First-principles data

Ga-substituted rutile TiO2 with interstitial hydrogen (8-f.u. supercell, 1 Ga_Ti, 1 H_i), lowest arrangement found, stress-free, space group P1 by r2SCAN+rVV10 (remark: not checked against measurements) -> effective CN of Ti atoms 5.7, maximum atomic displacement of Ti relative to its ideal position 0.22 angstrom, maximum atomic displacement of O relative to its ideal position 0.23 angstrom, average bond length d_av of H 0.980 angstrom, length of the shortest bond to any hydrogen atom 0.980 angstrom, effective CN of H atoms 1
Lu5Pt3 (space group P63/mcm), r2SCAN structure by HSE06 + Boltzmann transport with a constant mean free path (remark: the same calculation in r2SCAN missed its lab check) -> single-band carrier concentration at 295 K from the absolute value of the mean R_H 11.4 ×10²² cm⁻³, carrier Hall mobility normalised to a mean free path of 1 nm at 295 K 0.308 cm² V⁻¹ s⁻¹
the aqueous conversion of [ZrCl(OH)(H2O)6]²⁺ (dodecahedral, singlet) to [ZrCl(OH)(H2O)5]²⁺ (pentagonal bipyramidal, singlet), balanced by liquid water by LC-ωPBE-D3(BJ)/SMD//B3LYP-D4 with no outer waters (remark: not checked against measurements) -> standard ΔG at 25 °C -9.7 kJ mol⁻¹
Si (silicon), Al–Pt complex (Al_{Si}–Pt_{Si}), charge 0, spin 1/2, about C1 symmetry, nucleus: Al with 3 Si at 2.43 to 2.45 Å and 1 Pt at 2.44 Å, part of the defect, 3.86 Å from the atom with the most spin by DD-PBE0 on HSE06 geometries (remark: the isotropic part lacks core polarization) -> ²⁷Al isotropic hyperfine coupling constant -11.8 MHz, ²⁷Al dipolar hyperfine coupling b (A_∥ = a_iso + 2b) -0.89 MHz
fluorinated monoclinic HfO2(001), with 7.6 bridging F per nm², recoil ejection of F from the surface, kick 25° from the outward normal at a random open azimuth to the F atom, which has 2 F-Hf bonds to the surface and is outermost, 1.06 nm² cell at 0 K by HSE06 on r2SCAN geometries (remark: not checked against measurements) -> single-point removal energy of neutral F with no geometry optimization 7.09 eV
CH2CCH on Al-terminated θ-CuAl2(001) by optB88-vdW//rev-vdW-DF2 (remark: the same calculation in rev-vdW-DF2 missed its lab check) -> reaction energy of formation from gaseous CH4 and gaseous H2 2.77 eV
gas-phase ion-pair formation e⁻ + ZnMeI → ZnI⁻ + CH3⁺ + e⁻ by PBE0-D3(BJ)//ωB97X-D3(BJ) (remark: not checked against measurements) -> 0 K thermochemical threshold energy 10.71 eV
gas-phase dissociation NbF5(AsH3)⁻ → NbF4(AsH3)⁻ (as loosely held pieces) + F by ωB97M-V//ωB97X-D3(BJ) (remark: not checked against measurements; a ground state's spin is unsure) -> D(0 K) 5.55 eV
dissociation of adsorbed CH2CC into adsorbed CH2 and C2 on Si-terminated hexagonal MoSi2(10-11) by rev-vdW-DF2 (remark: not checked against measurements) -> reaction energy at infinite separation of the adsorbed species 0.14 eV
low-density non-crystalline InGaZnO4 (mass density 5.24 g/cm³), In atom (bonded to 5 O and 1 H; to 6 O without the defect; 2.19 Å from the defect) at an O vacancy holding two H (charge +2; as one H on metal and a hydroxyl; the missing O was bonded to 2 In and 2 Zn; nearest metals In at 2.0 Å, In at 2.2 Å, Zn at 2.2 Å, Zn at 2.3 Å and Ga at 3.4 Å) by r2SCAN meta-GGA (remark: such values missed their lab check, which had only other elements; a learned potential made the glass; the sign means little, as η is near 1) -> C_Q(¹¹⁵In) 258 MHz, electric-field-gradient (EFG) asymmetry η 0.91
elementary step Rh(CH2CHCH2)2* + O* → Rh(CH2CHCH2)(CH2CHCH)* + OH* on Rh(111) by optB88-vdW//rev-vdW-DF2 (remark: the same calculation in rev-vdW-DF2 missed its lab check) -> E_act vs. separately adsorbed reactants 1.53 eV
glassy Hf2Si2O5N2, reaction Si-O + HF → Si-F + H-O of one molecule with one Si-O bond, mean over 3 typical bonds by r2SCAN+rVV10 (remark: this method missed its lab check on reaction energies; a learned potential made the glass; the search is unsure in glasses with a metal; many such bonds gave no path; at some sites the attacked bond doesn't fully break) -> ΔE_r with respect to the isolated gas molecule and the empty glass host (exothermic if < 0) -0.23 eV
short-circuited VN(111)/HfO2(001)/VN(111) capacitor with a polar Pca2_1 film and V-terminated electrodes, 8 cation planes thick, rock-salt VN strained to fit the film, abrupt single-domain model, polarization counted from cubic fluorite, planes counted from the interface that the polarization points away from by r2SCAN+rVV10 (remark: not checked against measurements) -> cation ⟨q_Bader⟩ in cation layer 1 2.35 e, cation ⟨q_Bader⟩ in cation layer 2 2.66 e, cation ⟨q_Bader⟩ in cation layer 3 2.66 e, cation ⟨q_Bader⟩ in cation layer 4 2.66 e, cation ⟨q_Bader⟩ in cation layer 5 2.66 e, cation ⟨q_Bader⟩ in cation layer 6 2.66 e
SiCl2(CH3)2(a) → SiCl(CH3)2(a) + Cl(a) on the Ir(111) facet by RPBE//rev-vdW-DF2 (remark: not checked against measurements) -> reaction energy at infinite separation of the adsorbed species -0.60 eV
[Ga(H2O)6]³⁺ + CN⁻ ⇌ [Ga(CN)(H2O)5]²⁺ + H2O in water, ligand, in any protonation state: cyanide by r2SCAN-D4/SMD//B3LYP-D4 with 12 explicit outer waters (remark: the same calculation in ωB97M-V/SMD missed its lab check; the method's mean absolute error on like measurements is 1.9 log units) -> binding constant expressed as log10 K at 25 °C 7.0
dissociation AlI* → Al* + I* on Al/Co-terminated CoAl(110) by RPBE//rev-vdW-DF2 (remark: this method puts whole depositions too far uphill) -> reaction energy at infinite separation of the adsorbed species 0.27 eV
non-crystalline In2O3, In atom (bonded to 6 O at 2.03 to 2.35 Å), defect-free, quenched sample 4 by LAK on r2SCAN geometries (remark: such values missed their lab check, which had only other elements; a learned potential made the glass) -> C_Q(¹¹⁵In) -254 MHz
Hf atom occupying an Ru site in amorphous Ru50Ta50, mean over sites by RPBE on r2SCAN geometries (remark: the same calculation in r2SCAN missed its lab check; a learned potential made the glass; only 2 sites gave a value; sites were chosen for an easy hop of the host's atom) -> vacancy-mechanism activation energy referenced to Ru self-diffusion, ΔE_m − E_b with E_b positive for attraction -0.67 eV
aqueous cleavage of the Si-O bond of Si(OH)-O at a corner of the prism Si6O9, on the edge between its two triangles, whose other corners bear H (a cluster model of SiO2) by HF, 3 further explicit waters, etchant at 1 mol/L, an alternative to the lowest path found, associative path by LC-ωPBE-D3(BJ)/SMD//B3LYP-D4 (remark: this method missed its lab check) -> activation free energy at 25 °C (largest rise from the reactants or any earlier minimum) 62.1 kJ mol⁻¹
gas-phase dissociative ionization e⁻ + Te2 → Te⁺ + Te + 2 e⁻, parent molecule: ditellurium by CCSD(T)//ωB97X-D3(BJ) (remark: not checked against measurements) -> 0 K thermochemical threshold energy 11.10 eV
O vacancy in the near-interface region of amorphous Al2O3 on (001)-oriented bixbyite In2O3, 0.0 Å into the bixbyite In2O3 from interface 1, total charge +2, reaction: H in the O vacancy + H on a nearby anion → the vacancy + H2 by r2SCAN meta-GGA (remark: one path at one site in one model; only H's modes are counted; not checked against measurements) -> zero-point energy correction to the forward activation energy, with hydrogen -0.073 eV, zero-point correction to the forward migration or reaction barrier for ²H -0.052 eV, ΔZPE‡_rev (H) 0.031 eV, ZPE correction to the reverse activation energy (D) 0.022 eV, ZPE correction to the reaction energy (H) -0.104 eV, ZPE correction to the reaction energy (D) -0.074 eV
one Mo atom on free-standing graphene with a Stone-Wales defect by rev-vdW-DF2 on r2SCAN+rVV10 geometries (remark: not checked against measurements; assumes that the spin changes freely) -> penetration barrier through the sheet from the landing site 2.73 eV
oxygen at the coincidence-lattice interface of iridium (111) with the tantalum-terminated (0001) face of WC-type TaN, one solute atom per 1.02 nm², matched at 16:13 surface cells, rotated by 13.9°, TaN strained by 2.7% and 2.7% by r2SCAN meta-GGA (remark: this method missed its lab check; an idealized interface, with no sites tried inside the TaN; the host has moments that may be an artifact; the conductor would break within itself first) -> free-surface minus interface segregation energy per solute atom (Rice-Wang, negative = embrittling), with the solute on the TaN fracture surface -3.05 eV, areal change in work of separation caused by the solute (negative if embrittling), solute on the TaN fracture surface -0.48 J m⁻²
gaseous SiPh(OMe), name: methoxo(phenyl)silicon by ωB97X-D3(BJ) -> energy of zero-point vibrations 3.669 eV
hydrogen interstitial (H_i) in amorphous In-Ga oxide with In:Ga = 1:5, mean over 9 sites with 1 In + 1 Ga around the site by HSE06 hybrid DFT (remark: a learned potential made the glass; not checked against measurements; in r2SCAN it would probably ionise first at some sites) -> minimum single-hop migration barrier of H among metal sites, q = -1 0.93 eV
the gas-phase dissociation P(SiH3)3⁺ → P(SiH3)2⁺ (rearranged) + SiH3 by ωB97M-V//ωB97X-D3(BJ) (remark: not checked against measurements) -> D(0 K) 2.28 eV
CsCl-type NiAl(110) / about 10 Å of melt-quenched W2C / CsCl-type NiAl(110) junction, the lowest in energy of 3 small samples, listed from the bottom up, close-packed rows parallel by PBEsol + Landauer transport (remark: the same calculation in r2SCAN missed its lab check on sharp joins of pure metals; a learned potential made the glass; the film is partly ordered) -> resistance–area product (RA) 2.76 fΩ m², average reflection probability R 74.3 %, specific Landauer conductance (per unit area) 0.2691 ×10¹⁵ S/m²
amorphous In-Ga-Zn oxide (In:Ga:Zn = 2:1:1), O atom (bonded to 3 In at 2.02 to 2.14 Å), defect-free, quenched sample 2 by HSE06 on r2SCAN geometries (remark: such values missed their lab check; a learned potential made the glass; the sign means little, as η is near 1) -> ¹⁷O NMR quadrupolar coupling parameter C_Q 5.69 MHz
wurtzite AlN with 41.7% Sc on the cation sublattice, (0001) film at +2% biaxial strain, one quasi-random Al28Sc20N48 cell, single domain by DFT-LDA (remark: not checked against measurements) -> e31 -1.09 C m⁻², e15 -0.09 C m⁻², clamped-film piezoelectric coefficient e31,f -9.48 C m⁻²
Ni5Al3 (space group Cmmm), r2SCAN structure, axes c < a < b by r2SCAN meta-GGA -> Fermi velocity averaged over the Fermi surface 4.26 ×10⁵ m/s
Br* on clean α-Al2O3(0001), coverage 0.73 per nm² by r2SCAN+rVV10 -> shortest Br-Al bond length between adsorbate and surface 2.31 angstrom
reaction AlH2(Cp)* → AlH2* + (Cp)* on Al/Rh-terminated RhAl(110) by rev-vdW-DF2 (remark: this method puts whole depositions too far uphill) -> reaction energy at infinite separation of the adsorbed species 0.14 eV